First-principles data

- Sc2RuAl in Fm-3m, cubic, (111) face: r2SCAN surface energy 1.6 J/m2
- LiYGe in F-43m, cubic: r2SCAN bulk modulus 51 GPa
- Sr2Pd2Au15 in R-3m, rhombohedral, (01-11) face: r2SCAN surface energy 0.9 J/m2
- Al4Nb3O14 in P-1, triclinic: r2SCAN density 4.69 g/cm³, energy above competing phases 79 meV/atom, cohesive energy 6.46 eV/atom